* Th2Au3Ga (Pmm2, orthorhombic): r²SCAN electrons per atom (filled shells, Ga 4s) 1.2, band centre from the Fermi level (filled shells, Ga 4s) -6.58 eV, electrons per atom (filled shells, Ga 4p) 2.3, band centre from the Fermi level (filled shells, Ga 4p) -2.61 eV
* TiMoFe4 (F-43m, cubic): r²SCAN electrons per atom (filled shells, Ti 3d) 2.8, band centre from the Fermi level (filled shells, Ti 3d) -1.74 eV, electrons per atom (filled shells, Mo 4d) 5.5, band centre from the Fermi level (filled shells, Mo 4d) -2.05 eV, electrons per atom (filled shells, Fe 3d) 6.7, band centre from the Fermi level (filled shells, Fe 3d) -2.58 eV
* Rb5(HF2)F4·2H2O (Pccn, orthorhombic): r²SCAN electrons per atom (filled shells, F 2p) 5.8, band centre from the valence band top (filled shells, F 2p) -1.05 eV
* Mg2NbB6 (P6/mmm): r²SCAN electrons per atom (filled shells, Nb 4d) 4.1, band centre from the Fermi level (filled shells, Nb 4d) -3.61 eV, electrons per atom (filled shells, B 2p) 2.8, band centre from the Fermi level (filled shells, B 2p) -4.45 eV